crystal & system & theory & remark & result \\
\hline
gaseous PdF4 & name: palladium tetrafluoride & G0W0@ωB97X-D3(BJ)//ωB97X-D3(BJ) & not checked against measurements & binding energy of occupied level 13, counted from the highest, with levels of like energy grouped 18.7 eV; binding energy of occupied level 14, counted from the highest, with levels of like energy grouped 19.0 eV; binding energy of occupied level 15, counted from the highest, with levels of like energy grouped 19.3 eV; binding energy of occupied level 16, counted from the highest, with levels of like energy grouped 36.2 eV; binding energy of occupied level 17, counted from the highest, with levels of like energy grouped 37.0 eV \\
gaseous LaCp2(SiH3) & name: bis(cyclopentadienyl)(silyl)lanthanum & G0W0@ωB97X-D3(BJ)//ωB97X-D3(BJ) & not checked against measurements & binding energy of occupied level 13, counted from the highest, with levels of like energy grouped 24.1 eV; binding energy of occupied level 14, counted from the highest, with levels of like energy grouped 25.0 eV; binding energy of occupied level 15, counted from the highest, with levels of like energy grouped 27.0 eV; binding energy of occupied level 16, counted from the highest, with levels of like energy grouped 27.4 eV \\